formula  space group  system  theory  remark  common logarithm of the equilibrium Ar-to-host atom ratio in solid solution at 100 °C  common logarithm of the equilibrium Ar-to-host atom ratio in solid solution at 400 °C  common logarithm of the equilibrium Ar-to-host atom ratio in solid solution at 800 °C
HfN (hafnium nitride)  Fm-3m  Ar(i) defect, Ar on the N site with that N pushed off-site, p(Ar) = 1 bar, provided no compound forms  r²SCAN+rVV10 on rescaled r²SCAN geometries  not checked against measurements; the small cell strains the interstitial, raising its energy  -192.7  -109.8  -71.4
RhSi  Pnma  interstitial Ar, Ar takes a site of Si and pushes that atom out, under 1 bar of Ar, if no compound forms  r²SCAN  not checked against measurements; the small cell strains the interstitial, raising its energy  -131.8  -76.2  -50.4
TiSi (titanium monosilicide)  Pnma  Ar(i) defect, Ar partial pressure 1 bar, compound phases not considered  RPBE on rescaled r²SCAN geometries  not checked against measurements; the small cell strains the interstitial, raising its energy  -145.6  -84.0  -55.4